Simulation summary

KAlTe$_{2}$ [#122] was studied in HSEsol, where its calculated minimum direct band gap equals 2.99 eV, its calculated band gap in the presence of spin-orbit coupling equals 2.84 eV, its mass density equals 3.78 g/cm³ and its formation energy with respect to competing phases equals 39 meV per atom. lanthanum vanadate (LaVO$_{4}$) [#63] was studied in HSE06 hybrid DFT, where its calculated minimum direct band gap equals 4.74 eV. Within HSE06 hybrid DFT, ZrSeS [P-3m1] is found to have a calculated minimum direct band gap of 2.01 eV. Within HSE06 hybrid DFT, PdTeBrCl [#2] is found to have a calculated minimum direct band gap of 1.72 eV. Within DFT-LDA, LiPb$_{2}$O$_{2}$Cl [#8] is found to have a calculated minimum direct band gap of 1.99 eV. Within HSE06 hybrid DFT, K2CrP2 [Ibam] is found to have a calculated minimum direct band gap of 0.72 eV. Within HSE06 hybrid DFT, CuAlSiTe$_{4}$ [#82] is found to have a calculated minimum direct band gap of 1.29 eV. Within HSE06 hybrid DFT, KSnI3 [Pnma] is found to have a calculated minimum direct band gap of 1.49 eV and a calculated band gap in the presence of spin-orbit coupling of 1.25 eV.